First-principles data

crystal & space group & functional & formation enthalpy [eV/atom] & lab value \\
\hline
barium bismuth indium oxide (Ba4BiInO8) & Cmmm & HSE06 & -2.15 & - \\
magnesium niobium nitride (Mg2NbN3) & C2/c & r2SCAN & -1.22 & - \\
barium digermanate & Cmce & PBEsol & -2.13 & - \\
half-Heusler NbRuSb & F-43m & r2SCAN & -0.53 & - \\
Hf5BN4 & Cmcm & r2SCAN & -1.70 & - \\
silver zinc gallium telluride (AgZnGaTe3) & Cm & r2SCAN & -0.40 & - \\
barium tantalum oxide (BaTa8O14) & Pbam & r2SCAN & -2.84 & - \\
BeCdGe2P4 & I-4 & r2SCAN & -0.21 & - \\
Zr3Te4S2 & P3m1 & r2SCAN & -1.30 & - \\
magnesium zirconium niobium oxide (MgZrNb2O8) & P2 & r2SCAN & -3.16 & - \\
strontium niobium oxide (Sr5Nb4O15) & P-3c1 & HSE06 & -3.03 & - \\
LiSb3O8 & P2_1/c & r2SCAN & -1.63 & - \\
MgAgBi & F-43m & r²SCAN+rVV10 & -0.13 & - \\
zinc beryllium sulfide (Zn3BeS4) & I-42m & r²SCAN+rVV10 & -1.03 & - \\
nickel indium germanide (Ni2InGe) & Pmmn & r2SCAN & -0.19 & - \\
Al2Mo3O12 & Pbcn & r2SCAN & -2.46 & - \\
yttrium lead telluride (Y2PbTe) & P4/mmm & r²SCAN+rVV10 & -1.21 & - \\
palladium boride (Pd5B3) & I4/mcm & r2SCAN & -0.02 & - \\
KIn2Sb2 & C2/m & r²SCAN+rVV10 & -0.34 & - \\
copper(II) gallate & I4_1/amd & r²SCAN+U & -1.74 & CuGa2O4 (Fd-3m): formation enthalpy = -1228 kJ/mol (298 K) \\
Cd3Te2S & Imm2 & r²SCAN+rVV10 & -0.59 & - \\
potassium lanthanum tantalum oxide (KLaTa2O7) & Amm2 & HSE06 & -3.04 & - \\
SrZn2O3 & Cmc21 & HSE06 & -1.94 & - \\
scandium gold oxide (Sc3AuO) & I4/mcm & r2SCAN & -1.79 & - \\
NaNd3Te4 & P63/mmc & r²SCAN+rVV10 & -1.62 & - \\
Sc4Sb3Te & Pm-3m & r²SCAN+rVV10 & -1.20 & - \\
RuAs2O6 & P42/mnm & r2SCAN & -1.07 & - \\
lead titanium oxide (Pb2Ti3O8) & P2_1/m & r²SCANh & -2.68 & - \\
Y-Pd compound Y3Pd2 & R-3 & LDA & -0.74 & - \\
Ca3Ga3Al & Imm2 & r2SCAN & -0.49 & - \\
Sr-Pt-Ga compound Sr2PtGa & R3m & r2SCAN & -0.74 & - \\
lithium bismuth palladium oxide (LiBiPd2O4) & P4/nmm & HSE06 & -1.06 & - \\